| crystal | symmetry | method | result |
|---|---|---|---|
| Ca3Pt2 | R-3 | r2SCAN | absorption cross section per unit volume of a small sphere in water from 400 to 700 nm 25 μm²/μm³; absorption cross section per unit volume of a small sphere in water from 700 to 1350 nm 7.7 μm²/μm³ |
| monoclinic SnIn3Sr3 | C2/m | r2SCAN | Fermi-level DOS projected onto Sr 4d orbitals (per eV per Sr atom) 0.38; Fermi-level DOS projected onto In 5s orbitals (per eV per In atom) 0.034; Fermi-level DOS projected onto In 5p orbitals (per eV per In atom) 0.45; Fermi-level DOS projected onto Sn 5s orbitals (per eV per Sn atom) 0.033; Fermi-level DOS projected onto Sn 5p orbitals (per eV per Sn atom) 0.17 |
| tetragonal Al2Ir2NiCrV2 | P-4m2 | r2SCAN | absorptive part ε2 of the interband dielectric function averaged from 800 to 2500 nm 29 |
| monoclinic MoV2F8 | C2/m | r²SCAN+U | Fermi-level DOS projected onto V 3d orbitals (per eV per V atom) 3.35; Fermi-level DOS projected onto Mo 4d orbitals (per eV per Mo atom) 0.099; Fermi-level DOS projected onto F 2p orbitals (per eV per F atom) 0.10 |
| NiNpSn2O8 | Cmmm | r²SCAN+U | electron effective mass m* 3.90 m₀ |
| Rb3Nb3O6(BO3)2 | P31m | r2SCAN | computed band gap 3.06 eV |
| melilite-type V2CoK2O7 | - | r²SCAN+U | elastic tensor component C11 80.1 GPa; elastic tensor component C12 39.7 GPa; elastic tensor component C13 27.3 GPa; elastic tensor component C33 47.3 GPa; elastic tensor component C44 16.5 GPa; elastic tensor component C66 25.7 GPa |
| trigonal Ga2Pt2YSr | P-3m1 | r2SCAN | plasma energy 5.07 eV; root-mean-square Fermi velocity 6.30 ×10⁵ m/s; resistivity–mean free path product (ρλ) 13.2 ×10⁻¹⁶ Ω m²; smallest intraband plasma frequency 2.81 eV; ħω_p (max) 5.89 eV; product of resistivity and electron mean free path along the most favourable axis 10.3 ×10⁻¹⁶ Ω m² |
| monoclinic UCuTl2Br8 | P2/m | HSE06 | computed min. direct gap 1.33 eV |
| SrLaZnGa | F-43m | r2SCAN | n(La 5d) per atom summed over filled states 2.5; band center ε_5d − EF of occupied La states -1.88 eV; n(La 4f) per atom summed over filled states 0.2; band center ε_4f − EF of occupied La states -0.89 eV; n(Zn 3d) per atom summed over filled states 10; band center ε_3d − EF of occupied Zn states -7.43 eV |
| triclinic Sn2PuNaCl8 | P-1 | r²SCAN+U | plutonium site moment 4.73 μ_B |
| RhBr3 | C2/m | r²SCAN+rVV10 shifted to the HSE06 gap | long-wavelength index of refraction 2.48; high-frequency dielectric constant 6.14; refractive index at 589 nm 2.73; Δn (long-wavelength limit) 0.178; Δn at 589 nm 0.238; energy at which direct absorption first reaches 1 per micrometre 2.71 eV |